Ir2KP2 [No. 139] | r2SCAN meta-GGA | electrical resistivity of a square nanowire 8 nm wide at 300 K (r2SCAN) 36.1 μΩ cm
Mg2Pd5Zn3 [Cmmm] | r2SCAN meta-GGA | electrical resistivity of a square nanowire 8 nm wide at 300 K (r2SCAN) 10.5 μΩ cm